Computed values

compound; space group; functional; ΔH_f [eV atom⁻¹]
monoclinic W₂S₃Se; Pm, no. 6; PBE+D3(BJ); -0.85